Simulation summary

PBEsol predicts that C₄GeSi₃ [P4̄m2, tetragonal] (+3% axial strain along [001] at fixed cross-section) has a theoretical minimum direct band gap of 1.482 eV.
r2SCAN predicts that Au₅Ta [Amm2, orthorhombic] has a density of states N(E) averaged over approximately EF ± 0.4 eV of 0.372 states/eV per atom.
AM05 gives antifluorite lithium oxide (biaxially strained by +1.6% in the (110) plane) a strain energy of 2.172 meV atom⁻¹ and a direction-averaged in-plane stress σip (positive for tension) of 2.808 GPa.
PET-OMAD-S (machine-learned potential) gives LiNbS₃ [Amm2, orthorhombic] (remark: without LO-TO splitting) a highest Γ-point phonon frequency of 444 1/cm.
HSE06 gives Cu₂Nb [I4/mmm, tetragonal] (remark: without LO-TO splitting) a highest Γ-point phonon frequency of 215 1/cm.
B3LYP+SOC gives BaAl2O4 [P6322] (-1.5% uniaxial strain along [1-100]) a lowest optical phonon frequency at Γ (imaginary shown as negative) of 50.20 1/cm.
HSE06 gives Ti3V2CrN6 [C2/m] a theoretical band gap Eg of 0.00 eV.
PBEsol gives Hg2MgZn3S6 [Cm] an effective mass of electrons of 0.12 mₑ.
PET-OMat-S (machine-learned potential) predicts that AsCa₂LiNaP [Pm, monoclinic] (superlattice with a 2 + 2 repeat) has a mean atomic volume of 25.4 A^3/atom.
SCAN gives CdInTi₁₀ [C2/m, monoclinic] (remark: doubtful: it includes the strain energy of another functional's geometry) a ΔE_mix vs. Cmmm Ti₅In and Cmmm Ti₅Cd of -2.733 meV atom⁻¹.
LDA gives LiNaO₄SiSr [I4̄, tetragonal] a G_VRH of 51.10 GPa, a modulus of elasticity (Hill average) of 131.0 GPa, an ω_max(Γ) of the simulation cell of 867.8 1/cm, a ΔE_mix vs. I4̄2m Li₂SrSiO₄ and I4̄2m Na₂SrSiO₄ of -17.29 meV atom⁻¹, a Poisson's ratio (Voigt–Reuss–Hill average) of 0.282 and a speed of sound (longitudinal, polycrystalline) of 6.643 km s⁻¹.
HSE06+D3(BJ) gives CrIrTe [Cmcm] (+1.2% shear strain between [010] and [001]) a density of states N(E) averaged over approximately EF ± 0.2 eV of 0.224 states/eV per atom, a strain energy of 0.472 meV atom⁻¹ and a shear stress τ of 0.713 GPa.
PBEsol gives CdI₆RhTl [P312, trigonal] an elastic constant C13 of 12.31 GPa, an elastic constant C33 of 17.37 GPa, an elastic constant C44 of 8.21 GPa, a Poisson's ratio (Voigt–Reuss–Hill average) of 0.340, a speed of sound (longitudinal, polycrystalline) of 2.122 km s⁻¹ and a polycrystalline shear wave velocity of 1.046 km s⁻¹.
r2SCAN+D3(BJ) gives PdSTaTe₃ [P3m1, trigonal] a density of states N(E) averaged over approximately EF ± 0.2 eV of 0.540 states/eV per atom, a G_VRH of 19.35 GPa, a modulus of elasticity (Hill average) of 49.56 GPa and a Poisson's ratio (Voigt–Reuss–Hill average) of 0.281.
r2SCAN predicts that AuBaSi [P6̄m2, hexagonal] has an E_form of -0.66 eV per atom.
MACE-MPA-0 (machine-learned potential) gives SmSb2O4Br [P4/mmm] a mean atomic volume of 16.8 A^3/atom.
r2SCAN gives MnTa [Pm3̄m, cubic] a theoretical band gap Eg of 0.00 eV.
WC gives Ba2ZnCd3O6 [C2] a mean atomic volume of 15.3 A^3/atom.
HSE06 predicts that Al₂CdZn₂ [I4/mmm, tetragonal] has a density of states N(E) averaged over approximately EF ± 0.2 eV of 0.266 states/eV per atom.
optPBE-vdW gives Sc2SbTe [P-6m2] an E_form of -1.11 eV per atom.
r2SCAN+SOC predicts that Au₂MgSc [P6₃/mmc, hexagonal] has a density of states N(E) averaged over approximately EF ± 0.2 eV of 0.598 states/eV per atom.
PBEsol gives LiZn2AlO4 [I-42m] a theoretical minimum direct band gap of 2.448 eV.
HSE06 gives Mg3BN3 [P4/mmm] (+1.5% biaxial strain in the (001) plane) an out-of-plane strain normal to (001) of -0.546 %.
MACE-MPA-0 (machine-learned potential) gives Mg2Sc3AlO8 [R-3m] a mean atomic volume of 11.6 A^3/atom.
LDA predicts that AgMg₄Ti [P4/mmm, tetragonal] has a density of states N(E) averaged over approximately EF ± 0.2 eV of 0.647 states/eV per atom.
HSE06 gives AgCuLaZn₃ [P6̄m2, hexagonal] a density of states N(E) averaged over approximately EF ± 0.2 eV of 0.430 states/eV per atom.
r2SCAN predicts that Ag₂LiSi [Fm3̄m, cubic] has a density of 6.874 g/cc, a ⟨dNN⟩ of 2.699 Å, a lattice parameter a of 6.234 Å and an average Ag-site bond length (8 nearest neighbors) of 2.699 Å.
r2SCAN predicts that AgInSeTe [I2₁2₁2₁, orthorhombic] (remark: without LO-TO splitting) has a highest Γ-point phonon frequency of 193 1/cm.
PBEsol gives CSn₁₃ [I4̄m2, tetragonal] a B0 of 47 GPa.
r2SCAN predicts that O₂SSeSnSr₂ [Cm, monoclinic] has a distance from tin to the closest atom in its first coordination shell of 1.983 Å and a longest Sn–neighbour distance in the first coordination sphere of 1.985 Å.
r2SCAN predicts that LiNiP [P4/nmm, tetragonal] has a theoretical band gap Eg of 0.00 eV.
optB88-vdW predicts that Br₄CsInTl₂ [P2/m, monoclinic] has a theoretical band gap Eg of 2.22 eV.